Computed values

With HSE06 hybrid DFT, we obtain for the near-interfacial N-on-O defect (H added) in Al2O3 (amorphous) on In2O3(001) (bixbyite) (2.5 Å into the bixbyite In2O3 from interface 1) (remark: one site in one model; a metastable level; the passivant doesn't stay bonded at the defect; this method missed its lab check) a transition level above valence band of bixbyite In2O3 (+4/+3) of 1.34 eV and a transition level above valence band of bixbyite In2O3 (+3/+2) of 1.54 eV.